Computed values

At the PET-OMAD-S (machine-learned potential) level, ordered Ta0.5Nb0.5P [Pc] shows a bulk modulus of 189 GPa. According to DFT-LDA, a neutral vacant Se site (Vac_{Se}) (site 1 of 4) in 4H-NbSe2 [P-6m2] (36-atom supercell) (remark: doubtful) has a density of electronic states g(E) within roughly 0.4 eV on either side of the Fermi level of 0.683 states/eV per atom. At the GGA-PBE level, VMnP (100) [P4/nmm] (thickness t = 8.7 Å) (remark: doubtful) shows a mean nearest-neighbour distance of 2.342 Å, a height difference between the highest and lowest nuclei in the film of 7.381 Å and a minimum interatomic distance of 2.285 Å. According to MACE-MPA-0 (machine-learned potential), a neutral Li interstitial (Li_{i}) in MgO [I4/mmm] (-1.2% biaxial (001) strain, 32-atom supercell, Mg-rich conditions) has an E_f of 3.06 eV.